Task: estimate the HSE06@PBE result for a neutral B interstitial in BN in P-6m2 (48-atom cell).
Answer: calculated highest occupied to lowest unoccupied eigenvalue gap 1.792 eV, total spin moment ms of the cell 1 μ_B and largest local spin magnetic moment μ_spin 0.112 μ_B